Calculated properties

At the PBEsol level, Sr2Ca4SeTe5 (C2/m) (+1% uniaxial strain along [010]) (remark: doubtful) shows an electron effective mass of 0.34 electron masses.

According to HISS, C6H6N4O2 (P-1) (remark: doubtful) has an electron effective mass of 2.31 electron masses.